Calculations on SnCdSbP in I2$_1$2$_1$2$_1$ with hybrid DFT (HSE06) yield a calculated least direct gap of 0.37 eV and a calculated band gap with spin-orbit coupling of 0.22 eV.
Calculations on SnCdNa$_2$Se$_4$ in I$\bar{4}$2m with r²SCAN+rVV10 yield a calculated least direct gap of 1.44 eV.
Calculations on CaSO$_4$ in P6$_2$22 with hybrid DFT (HSE06) yield a calculated least direct gap of 7.62 eV.
With hybrid DFT (HSE06), we obtain for PdNa$_2$S$_2$ in Cmc2$_1$ a calculated least direct gap of 2.58 eV and a calculated band gap with spin-orbit coupling of 2.03 eV.
Calculations on MnCr2Se4 in C2/m with hybrid DFT (HSE06) yield a calculated least direct gap of 1.27 eV and a calculated band gap with spin-orbit coupling of 1.25 eV.
With hybrid DFT (HSE06), we obtain for KTl3Se2 in C2/m a calculated least direct gap of 1.39 eV and a calculated band gap with spin-orbit coupling of 0.41 eV.
Calculations on ordered GeTe$_{0.2}$Se$_{0.8}$ in R3m with hybrid DFT (HSE06) yield a calculated least direct gap of 0.78 eV and a calculated band gap with spin-orbit coupling of 0.45 eV.
With hybrid DFT (HSE06), we obtain for Tl$_3$GeTe$_3$ in P$\bar{1}$ a calculated least direct gap of 1.07 eV and a calculated band gap with spin-orbit coupling of 0.91 eV.
Calculations on La2ZnO4 in Pnma with hybrid DFT (HSE06) yield a calculated least direct gap of 4.40 eV, a calculated band gap with spin-orbit coupling of 4.36 eV, a density of 5.60 g/cm³ and an energy above competing phases of 36 meV/atom.
With DFT (r2SCAN), we obtain for CdCu$_2$SiSe$_2$S$_2$ in C2 a calculated least direct gap of 1.07 eV.
With hybrid DFT (HSE06), we obtain for US2O9 in P-1 a calculated least direct gap of 4.77 eV.
Calculations on BiCuTe2 in Pnma with r²SCAN+rVV10 yield a calculated least direct gap of 0.72 eV.
Calculations on Cu8GeS6 in Pmn21 with hybrid DFT (HSE06) yield a calculated least direct gap of 1.71 eV, a calculated band gap with spin-orbit coupling of 1.71 eV, a density of 5.28 g/cm³ and an energy above competing phases of 25 meV/atom. As measured, it has a density of 5.28 g/cm³ (theoretical density from X-ray cell).
With hybrid DFT (HSE06), we obtain for CdSb$_4$Se$_7$ in C2/m a calculated least direct gap of 0.68 eV and a calculated band gap with spin-orbit coupling of 0.55 eV.
Calculations on ordered Mg$_{0.8}$Zn$_{0.2}$Se in R3m with DFT (r2SCAN) yield a calculated least direct gap of 2.54 eV.
With r²SCAN+rVV10, we obtain for rock-salt ScN in Fm-3m a calculated least direct gap of 1.27 eV. In the lab, it shows a smallest direct gap of 2.1 eV (rock-salt).
With hybrid DFT (HSE06), we obtain for ZrAl$_2$O$_5$ in Cmcm a calculated least direct gap of 6.63 eV.
Calculations on NiLi$_2$O$_2$ in P$\bar{3}$m1 with r²SCANh yield a calculated least direct gap of 4.75 eV, a density of 4.23 g/cm³ and an energy above competing phases of 2 meV/atom.
Calculations on Pr2NBrCl2 in Ibam with hybrid DFT (HSE06) (remark: 4f levels left out) yield a calculated least direct gap of 4.24 eV and a calculated band gap with spin-orbit coupling of 4.06 eV.
Calculations on In$_2$Te$_5$O$_{13}$ in P$\bar{1}$ with hybrid DFT (HSE06) yield a calculated least direct gap of 4.25 eV and a calculated band gap with spin-orbit coupling of 4.09 eV.
Calculations on YNaRb$_2$I$_6$ in Fm$\bar{3}$m with hybrid DFT (HSE06) yield a calculated least direct gap of 4.14 eV.
With hybrid DFT (HSE06), we obtain for ordered ZnSe$_{0.2}$S$_{0.8}$ in I$\bar{4}$ a calculated least direct gap of 3.21 eV and a calculated band gap with spin-orbit coupling of 3.15 eV.
Calculations on Pd$_4$Te$_3$Br$_4$ in P$\bar{1}$ with HSE06+D3 yield a calculated least direct gap of 1.51 eV, a calculated band gap with spin-orbit coupling of 1.35 eV, a density of 6.71 g/cm³ and an energy above competing phases of 16 meV/atom.
With hybrid DFT (HSE06), we obtain for BeCdSe$_2$ in Pna2$_1$ a calculated least direct gap of 2.87 eV and a calculated band gap with spin-orbit coupling of 2.74 eV.